Simulation summary

Compound, Functional, Remark, 0 K thermochemical limit for the reaction [eV]
gas-phase dissociative ionization e⁻ + ScHEt2 → ScHEt + C2H5⁺ + 2 e⁻, ωB97M-V//ωB97X-D3(BJ), not checked against measurements, 10.86
gas-phase dissociative electron attachment e⁻ + InEtCl → InEt + Cl⁻, ωB97M-V//ωB97X-D3(BJ), not checked against measurements, -0.68
reaction GaH3(AsH3)(g) + e⁻ → GaH3⁻(g) + AsH3(g), CCSD(T)//ωB97X-D3(BJ), not checked against measurements, 0.06
gas-phase dissociative ionization e⁻ + SiH3(NEtMe) → SiH2(NEtMe) + H⁺ + 2 e⁻, ωB97M-V//ωB97X-D3(BJ), not checked against measurements, 17.25
the gas-phase dissociative electron attachment e⁻ + TaBr → Ta + Br⁻, B2GP-PLYP-D3(BJ)//ωB97X-D3(BJ), not checked against measurements; a ground state's spin is unsure; spin-contaminated; an atom's spin-orbit lowering may be too small, 0.35
the gas-phase dissociative ionization e⁻ + SiBr3 → SiBr2⁺ + Br + 2 e⁻, CCSD(T)//ωB97X-D3(BJ), not checked against measurements, 11.37
gas-phase dissociative ionization e⁻ + GaCl2(OMe) → GaCl(OMe) + Cl⁺ + 2 e⁻, r2SCAN-D4//ωB97X-D3(BJ), not checked against measurements, 17.16
gas-phase dissociative electron attachment e⁻ + WO2(OMe) → WO2⁻ + OCH3, r2SCAN-D4//ωB97X-D3(BJ), not checked against measurements, 2.73